DFT results

Formula & Space group & System & Functional & Remark & Result \\
\hline
cubic ZnRh2In & Fm-3m & - & r²SCAN & without LO-TO splitting & maximum zone-center phonon frequency (no LO-TO splitting) 207 cm⁻¹ \\
rhombohedral Hg4ZnSeTe4 & R3m & - & r²SCAN & - & minimum optical phonon frequency ω_min at the Γ point (imaginary modes negative) 15.58 cm⁻¹ \\
cubic Na3TeF & Pm-3m & - & AM05 & - & calculated band gap 2.27 eV \\
CsBaHgSb & F-43m & - & vdW-DF3-opt2 & - & bulk modulus B 23 GPa \\
orthorhombic HfZr2TiO8 & Cmm2 & - & r²SCAN & without LO-TO splitting & maximum zone-center phonon frequency (no LO-TO splitting) 798 cm⁻¹ \\
Al6As5Sb & P-4m2 & - & PET-OMAD-S (machine-learned potential) & - & C44 45.25 GPa; Poisson's ratio from the Hill-averaged bulk and shear moduli 0.271; hardness (Vickers, empirical estimate) 5.177 GPa; longitudinal sound speed in the polycrystalline material 5.345 km/s; polycrystalline transverse sound velocity 2.997 km/s; θD from the mean sound velocity 344.9 K \\
tetragonal TiGeSi & P4/mmm & - & vdW-DF2 & - & average volume per atom 16.9 Å^3/atom \\
hexagonal HfNiP & P-6m2 & +1.2% biaxial strain in the (0001) plane & GGA-PBEsol & without LO-TO splitting & maximum zone-center phonon frequency (no LO-TO splitting) 426 cm⁻¹ \\
triclinic GaPS2Se2 & P1 & - & r²SCAN & - & CBM effective mass 0.91 mₑ \\
monoclinic NaLiSrBr4 & Cm & - & WC & - & minimum optical phonon frequency ω_min at the Γ point (imaginary modes negative) 35.96 cm⁻¹ \\
Al2IBr & C2/m & - & HISS+SOC & - & calculated Eg (direct) 1.608 eV \\
YWN3 & Pm & - & DFT-LDA & - & calculated band gap 0.88 eV \\
tetragonal CdSiN2 & I-42d & +2.4% biaxial strain in the (001) plane, other dimensions held & PET-MAD-S 1.6+D3(BJ) (machine-learned potential) & without LO-TO splitting & maximum zone-center phonon frequency (no LO-TO splitting) 885 cm⁻¹ \\
AgGa2PSe2 & I-4m2 & - & HLE17 & doubtful & hole eff. mass (directional harmonic avg.) 0.354 mₑ \\
tetragonal MnZnSi & P4/nmm & - & GGA-PBEsol & not the ground state & minimum optical phonon frequency ω_min at the Γ point (imaginary modes negative) 114.2 cm⁻¹ \\
rhombohedral SrGaB2O6 & R-3 & - & r²SCAN & - & DOS within ~0.2 eV of EF 0.718 states/eV per atom \\
CrFe2ZnN & P4/mmm & - & r²SCAN & - & calculated density 7.363 g/cm³; mean nearest-neighbor separation 2.055 Å; unit-cell parameter a 3.806 Å; cell length c 3.785 Å; average Cr-site bond length (2 nearest neighbors) 1.892 Å \\
In2B3P5 & Imm2 & - & r²SCAN & - & average volume per atom 16.2 Å^3/atom \\
Hf2GeN & P63/mmc & -2.4% biaxial strain in the (0001) plane & GGA-PBEsol & - & DOS within ~0.2 eV of EF 0.331 states/eV per atom; strain energy 12.66 meV atom⁻¹; average in-plane stress (tensile positive) -6.010 GPa \\
monoclinic SnPb2ZnSeTe3 & Pm & - & TASK & - & CBM effective mass 0.25 mₑ \\
Ca2Pd3Ag & R-3m & - & r²SCAN & - & average volume per atom 19.4 Å^3/atom \\
orthorhombic TiRh2 & Cmmm & - & GAM & - & average volume per atom 14.6 Å^3/atom \\
CsYHgF6 & P312 & +1% uniaxial strain along [0001] & DFT-LDA & - & average volume per atom 20.5 Å^3/atom \\
tetragonal MgCdZn2S4 & I-42m & on the lattice of MgCdZn2Se4 & HSE & - & calculated band gap 2.62 eV \\
monoclinic Mg2TaN3 & C2/c & - & GGA-PBEsol & without LO-TO splitting & maximum zone-center phonon frequency (no LO-TO splitting) 796 cm⁻¹ \\
Ti6BSi2 & P-62m & - & GGA-PBEsol & - & E_f -0.71 eV per atom \\
cubic CrMn2Ni & Fm-3m & +3.6% biaxial strain in the (001) plane & PET-OMat-S (machine-learned potential) & - & average volume per atom 12.6 Å^3/atom \\
rhombohedral Rb3NbSeTe3 & R3m & +2.4% biaxial strain in the (0001) plane & r²SCAN & - & strain energy 2.826 meV atom⁻¹; average in-plane stress (tensile positive) 0.440 GPa \\
tetragonal Ti2PdPtZn2In2 & P-4m2 & - & GGA-PBEsol & - & minimum optical phonon frequency ω_min at the Γ point (imaginary modes negative) -36.39 cm⁻¹ \\
Ba2CdO3 & C2/c & - & GGA-PBEsol & - & calculated band gap 2.11 eV \\
Cd3Zn2Te5 & R3m & +3% uniaxial strain along [11-20] & PET-OMat-S (machine-learned potential) & - & strain energy 3.793 meV atom⁻¹; tension-positive uniaxial stress 1.203 GPa \\
monoclinic ZrTiTe4Br4 & C2 & - & HSE06+D3(BJ) & - & CBM effective mass 0.24 mₑ \\